- HfSiO₄/Si(001) interface with a nearby oxygen vacancy, 5.6 Å into the amorphous HfSiO₄ film, measured from interface 1 (top (001) surface of Si in contact with HfSiO₄), mixed-coordination site (1 Hf, 1 Si): r²SCAN (remark: one site in one model; shallow levels aren't counted) equilibrium charge state for any Fermi level position in the Si gap 0.00 e
- near-interface V_O plus S for SiO₂ on Si(001) (interface model 2), Si side of interface 1, d = 0.8 Å: HISS (remark: one site in one model; shallow levels aren't counted) equilibrium charge state for any Fermi level position in the Si gap 0.00 e